First-principles data

formula  case  theory  remark  passivation reaction energy (negative if exothermic) exchanging atoms with fcc Al and Si (Fermi level at mid-gap of Si0.75Ge0.25) [eV]
Si dangling bond (backed by two Si and one O) with Al in place of the Si near the interface of SiO2 on Si0.75Ge0.25(001) strained to Si  0.8 Å into the Si0.75Ge0.25 from interface 2  HISS  one site in one model; a hybrid's energy for a metal is a doubtful reference; not checked against measurements  -1.31